Computed values

SrMgCl4 (No. 88) by r²SCAN+rVV10 => shortest Mg–Cl bond length 2.36 Å, shortest Sr–Cl bond length 2.96 Å
ZrTaSe4 (No. 10) by r²SCAN+rVV10 => shortest Ta–Se bond length 2.60 Å, shortest Zr–Se bond length 2.67 Å